Calculated properties

We ran r2SCAN meta-GGA on tetragonal B2 Co1 Nb2 (P4/mbm, no. 127) and found that its formation energy per atom is -0.66 eV per atom.
When YbGeTe3 (P-31m) is calculated with r2SCAN+rVV10, the formation energy per atom is -0.74 eV per atom.
When rhombohedral F6 Na4 Sr1 (R-3c, no. 167) is calculated with r2SCAN meta-GGA, the formation energy per atom is -3.08 eV per atom.
When tetragonal N4 Nb1 Zr4 (I4/m, no. 87) is calculated with r2SCAN meta-GGA, the formation energy per atom is -1.68 eV per atom.
When tetragonal Pt2 Sb2 Sr1 (P4/nmm, no. 129) is calculated with r2SCAN meta-GGA, the formation energy per atom is -0.85 eV per atom.
We ran r2SCAN meta-GGA on monoclinic Cl4 Gd2 Se1 (C2/c, no. 15) and found that its formation energy per atom is -2.49 eV per atom.
When triclinic Bi14 O24 Se1 (P1, no. 1) is calculated with r2SCAN meta-GGA, the formation energy per atom is -1.26 eV per atom.
We ran r2SCAN+rVV10 on CoTh2Br2 (C2/m) and found that its formation energy per atom is -1.12 eV per atom.
We ran r2SCAN+rVV10 on Cu2HfS3 (P21/m) and found that its formation energy per atom is -0.93 eV per atom.
When monoclinic Cu1 O21 P6 Ta2 (P21/c, no. 14) is calculated with r2SCAN+U, the formation energy per atom is -2.53 eV per atom.
When Li5NpS6 (C2/m) is calculated with r2SCAN meta-GGA, the formation energy per atom is -1.30 eV per atom.
We ran r2SCAN meta-GGA on orthorhombic Ac4 Ag1 Li1 O8 (Cmmm, no. 65) and found that its formation energy per atom is -2.88 eV per atom.
We ran r2SCAN meta-GGA on cubic Co6 Y12 Zn1 (Im-3, no. 204) and found that its formation energy per atom is -0.08 eV per atom.
We ran r2SCAN meta-GGA on monoclinic C1 Ga2 Mn2 Y2 (C2/m, no. 12) and found that its formation energy per atom is -0.55 eV per atom.
We ran r2SCAN+rVV10 on La4AlSbN (Cmcm) and found that its formation energy per atom is -0.98 eV per atom.
When trigonal Sb2 Sn2 Te5 (P-3m1, no. 164) is calculated with r2SCAN+rVV10, the formation energy per atom is -0.18 eV per atom.